First-principles data

1. rhombohedral BaTiO3 (11-20) on rhombohedral Cs2O (0001): r²SCAN+rVV10 with HSE06 band edges E_v(film) - E_v(substrate) -3.15 eV, E_c(film) - E_c(substrate) -1.75 eV